Simulation summary

Calculations on the reaction [C4H9S]* + MoO2Cl2 → Cl* + [C4H9S]MoO2Cl at a full inhibitor layer of butanethiol (bound by BuSH + OH* → C4H9S* + H2O; 3.1 per nm²), less one molecule per cell, on a-Ta2O5 (4.7 OH/nm²) (cell footprint 1.27 nm²) with r2SCAN+rVV10 (remark: not checked against measurements; one patch of a glass that a learned potential made; the slab has a lower form) yield a transition-state energy (relative to the separated reactants) of -0.58 eV, an activation barrier (from the adsorbed state) of 0.40 eV, a reaction energy (from the separated reactants to the adsorbed products) of -1.12 eV and a reaction energy (from the separated reactants to the separated products) of 0.00 eV. Calculations on a Cu substitutional on Al (Cu(Al)) in CuAu-ordered AlAs2Ga [P-4m2] (atomically ordered alloy) with hybrid DFT (HSE06) (remark: may be too deep; this method missed its lab check on levels) yield an emission width at 300 K (electron capture at charge -1) of 0.20 eV. With r2SCAN+rVV10, we obtain for the reaction MoO2Cl2 → MoO2Cl* + Cl* at a full inhibitor layer of methanethiol (bound by MeSH → CH3S* + ½ H2; 7.8 per nm²) on bare Mo(110) (1.54 nm² cell) (remark: not checked against measurements; an inhibitor lifts off the surface, over an unknown barrier; an unconfirmed saddle; includes a rearrangement of the surface; the adsorbed precursor is ionized, so this holds only at about one per cell; the inhibitors move aside, over an unknown barrier) an activation barrier (from the adsorbed state) of 0.96 eV. Calculations on the reaction CoSi(s) + SiH4(g) → CoSi2(s) + 2 H2(g) with rev-vdW-DF2 (remark: not checked against measurements) yield an electronic reaction energy of -0.40 eV, a reaction free energy with each gas at 1 bar (200 °C) of -0.92 eV, a reaction free energy with each gas at 1 bar (300 °C) of -1.02 eV and a reaction free energy with each gas at 1 bar (400 °C) of -1.12 eV. Calculations on the aqueous cleavage of the Si-O bond of SiF3-OSiH3 (a cluster model of SiO2) by water (helped by H2PO4⁻) (3 further explicit waters, etchant at 1 mol/L, an alternative to the lowest path found, associative path) with ωB97M-V/C-PCM//B3LYP-D4 (remark: this method missed its lab check) yield a Gibbs energy barrier at 25 °C (largest rise from the reactants or any minimum reached first) of 56.8 kJ/mol. With harmonic transition-state theory on RPBE//rev-vdW-DF2, we obtain for the step in which surface-bound Al(N(CH3)2)2 and RhF6 react to leave Al(N(CH3)2)2F and RhF5 bound to the (110) face of RhAl terminated by aluminum and rhodium (remark: the path may rise further; only an estimate, as no saddle converged; further bonds break past the saddle) a log10 of the backward rate constant in s⁻¹ (300 °C, per site at unit coverages) of -22.4. With B2GP-PLYP-D3(BJ)//ωB97X-D3(BJ), we obtain for ion-pair production in the gas phase (e + SiCl3(NiPr2) → SiCl2(NiPr2)⁺ + Cl⁻ + e) (remark: not checked against measurements) a thermochemical threshold energy at 0 K of 7.49 eV. Calculations on the aqueous cleavage of the Si-O bond of Si(OH)F2-OSiH3 (a cluster model of SiO2) by HF2⁻ (3 further explicit waters, etchant at 1 mol/L, associative path) with ωB97M-V/C-PCM//B3LYP-D4 (remark: this method missed its lab check; the change with temperature is unreliable) yield a log10 of the Eyring rate per bond in s⁻¹ (80 °C, 1 mol/L of etchant) of 6.8.